Computed values

CaPbTe2(110) slab [#123] by band alignment in G0W0 (on r²SCAN's bands) → G₀W₀ ionisation potential (IP) 5.25 eV, electron affinity from one-shot GW 3.63 eV, G0W0 valence band offset E_v(Si) − E_v(material) for the most stable surface -0.69 eV, quasiparticle barrier height min(Φ_e, Φ_h) from Si at the G_0W_0 level -0.69 eV, electron barrier height Φ_e from silicon at the most stable surface calculated with G0W0 0.99 eV